Simulation summary

ordered PbS0.5Se0.5 (R-3m) | DFT (PBEsol) | mean atomic volume 27.0 Å³ per atom